Simulation summary

BaSrSnTiO6 in F-43m by rigid-ion Morse (force field) (remark: doubtful: the cell and its end members may not have kept one structure) => mixing enthalpy with respect to Fm-3m Ba2SnTiO6 and Fm-3m Sr2SnTiO6 4.221 meV/atom